Simulation summary

formula	symmetry	system	functional	result	expt.
orthorhombic Lu<sub>3</sub>O<sub>4</sub>Br	Cmcm	temperature: 300	r2SCAN	lattice thermal conductivity along c at 300 K by the Boltzmann equation in r2SCAN 7.43 W/(m K)	-
rhombohedral ThSrAs<sub>2</sub>	R-3m	temperature: 300, grain: 50	r2SCAN+rVV10	lattice thermal conductivity along c at 300 K by the Boltzmann equation in r2SCAN 6.07 W/(m K); share of the lattice thermal conductivity in r2SCAN with dispersion forces at 300 K that is left in grains of 50 nm 52 %	-
monoclinic MgTe<sub>8</sub>	C2	temperature: 300	r2SCAN+rVV10	lattice thermal conductivity along c at 300 K by the Boltzmann equation in r2SCAN 0.39 W/(m K)	-
zircon-type ZrSiO<sub>4</sub>	-	temperature: 300	r2SCAN	lattice thermal conductivity along c at 300 K by the Boltzmann equation in r2SCAN 24.18 W/(m K)	thermal conductivity 4.05 W/(m K) (zircon, single crystal, along c, 311 K, natural mineral, high vacuum apparatus)
NaTaW2Si6N12	P-62m	temperature: 300	r2SCAN	lattice thermal conductivity along c at 300 K by the Boltzmann equation in r2SCAN 1.59 W/(m K)	-
orthorhombic InKSiTe<sub>4</sub>	I222	temperature: 300	r2SCAN	lattice thermal conductivity along c at 300 K by the Boltzmann equation in r2SCAN 1.67 W/(m K)	-
rhombohedral In<sub>8</sub>Ba<sub>4</sub>Ge<sub>15</sub>	R3	temperature: 300	r2SCAN+rVV10	lattice thermal conductivity along c at 300 K by the Boltzmann equation in r2SCAN 0.38 W/(m K)	-
GaAl3Sb4	P-43m	temperature: 300	r2SCAN+rVV10	lattice thermal conductivity along c at 300 K by the Boltzmann equation in r2SCAN 40.93 W/(m K)	-
tetragonal Ge<sub>3</sub>SiS<sub>8</sub>	P-4m2	temperature: 300	r2SCAN+rVV10	lattice thermal conductivity along c at 300 K by the Boltzmann equation in r2SCAN 0.77 W/(m K)	-
tetragonal AlAuSiTe<sub>4</sub>	I-4	temperature: 300	r2SCAN+rVV10	lattice thermal conductivity along c at 300 K by the Boltzmann equation in r2SCAN 1.28 W/(m K)	-
tetragonal Ga<sub>2</sub>InP<sub>3</sub>	I-4m2	temperature: 300	r2SCAN+rVV10	lattice thermal conductivity along c at 300 K by the Boltzmann equation in r2SCAN 34.59 W/(m K)	-
orthorhombic Al<sub>3</sub>MgSiP<sub>5</sub>	C222<sub>1</sub>	temperature: 300	r2SCAN+rVV10	lattice thermal conductivity along c at 300 K by the Boltzmann equation in r2SCAN 42.65 W/(m K)	-
β-Mg3As2	P-3m1	temperature: 300	r2SCAN+rVV10	lattice thermal conductivity along c at 300 K by the Boltzmann equation in r2SCAN 2.48 W/(m K)	-
triclinic HoS<sub>2</sub>	P-1	temperature: 300	r2SCAN	lattice thermal conductivity along c at 300 K by the Boltzmann equation in r2SCAN 3.15 W/(m K)	-
monoclinic Na<sub>2</sub>LaAgB<sub>2</sub>O<sub>6</sub>	P2<sub>1</sub>/c	temperature: 300	r2SCAN	lattice thermal conductivity along c at 300 K by the Boltzmann equation in r2SCAN 0.93 W/(m K)	-
rhombohedral SiC	R-3m	temperature: 300, grain: 20	r2SCAN	lattice thermal conductivity along c at 300 K by the Boltzmann equation in r2SCAN 232.62 W/(m K)	SiC (4H, P63mc): thermal conductivity 345 W/(m K) (single crystal, along c, 300 K, semi-insulating)